crystal & system & functional & remark & result \\
\hline
gaseous Hf(MeCp)2Me(OMe)⁺ & doublet, cation of: methoxo(methyl)bis(methylcyclopentadienyl)hafnium & ωB97X-D3(BJ) & - & shortest Hf-C distance (center to ligand) 2.445 Å; longest Hf-C distance (center to ligand) 2.667 Å; Hf-O distance 1.914 Å; smallest C-Hf-MeCp angle 104 degrees; largest C-Hf-MeCp angle 105 degrees; C-Hf-O angle 85 degrees \\
gaseous HfCp2(NH2)2⁺ & doublet, cation of: diamidobis(cyclopentadienyl)hafnium & ωB97X-D3(BJ) & - & shortest Hf-C distance (center to ligand) 2.474 Å; longest Hf-C distance (center to ligand) 2.490 Å; Hf-N distance (center to ligand) 2.129 Å; Cp-Hf-Cp angle 135 degrees; smallest Cp-Hf-N angle 107 degrees; largest Cp-Hf-N angle 108 degrees \\
gaseous Hf(MeCp)Me⁺ & doublet, cation of: methyl(methylcyclopentadienyl)hafnium & ωB97X-D3(BJ) & - & shortest Hf-C distance (center to ligand) 2.161 Å; longest Hf-C distance (center to ligand) 2.446 Å; C-Hf-MeCp angle 113 degrees \\
gaseous HfCpH⁻ & doublet, anion of: (cyclopentadienyl)hydridohafnium & ωB97X-D3(BJ) & - & shortest Hf-C distance (center to ligand) 2.472 Å; longest Hf-C distance (center to ligand) 2.603 Å; Hf-H distance (center to ligand) 1.926 Å; Cp-Hf-H angle 175 degrees \\
gaseous Hf(MeCp)(NEtMe)3 & - & PBE0-D3(BJ) & - & shortest Hf-C distance (centre to ligand) 2.528 Å; longest Hf-C distance (centre to ligand) 2.546 Å; shortest Hf-N distance (centre to ligand) 2.040 Å; longest Hf-N distance (centre to ligand) 2.055 Å; intrinsic atomic orbital charge on the central Hf 1.33 e; Bader charge on the central Hf 2.38 e \\
gaseous HfCp2Cl2 & - & PBE0-D3(BJ) & - & shortest Hf-C distance (centre to ligand) 2.480 Å; longest Hf-C distance (centre to ligand) 2.519 Å; Hf-Cl distance (centre to ligand) 2.398 Å; intrinsic atomic orbital charge on the central Hf 1.22 e; Bader charge on the central Hf 2.26 e \\
gaseous HfCp(OH)3⁻ & doublet, anion of: (cyclopentadienyl)trihydroxohafnium & ωB97X-D3(BJ) & the ion is at best metastable & shortest Hf-C distance (center to ligand) 2.545 Å; longest Hf-C distance (center to ligand) 2.627 Å; shortest Hf-O distance (center to ligand) 2.049 Å; longest Hf-O distance (center to ligand) 2.085 Å; smallest Cp-Hf-O angle 100 degrees; largest Cp-Hf-O angle 169 degrees \\
gaseous HfCpH2⁺ & singlet, cation of: (cyclopentadienyl)dihydridohafnium & ωB97X-D3(BJ) & - & shortest Hf-C distance (center to ligand) 2.410 Å; longest Hf-C distance (center to ligand) 2.430 Å; Hf-H distance (center to ligand) 1.816 Å; Cp-Hf-H angle 105 degrees; H-Hf-H angle 110 degrees \\
gaseous Hf(MeCp)Me(OMe)⁻ & singlet, anion of: methoxo(methyl)(methylcyclopentadienyl)hafnium & ωB97X-D3(BJ) & more diffuse functions might bind the anion more & shortest Hf-C distance (center to ligand) 2.286 Å; longest Hf-C distance (center to ligand) 2.597 Å; Hf-O distance 1.959 Å; C-Hf-MeCp angle 110 degrees; C-Hf-O angle 113 degrees; MeCp-Hf-O angle 137 degrees \\
gaseous HfCpBr3⁻ & doublet, anion of: tribromo(cyclopentadienyl)hafnium & ωB97X-D3(BJ) & - & shortest Hf-C distance (center to ligand) 2.339 Å; longest Hf-C distance (center to ligand) 2.521 Å; shortest Hf-Br distance (center to ligand) 2.576 Å; longest Hf-Br distance (center to ligand) 2.612 Å; smallest Br-Hf-Br angle 95 degrees; largest Br-Hf-Br angle 104 degrees \\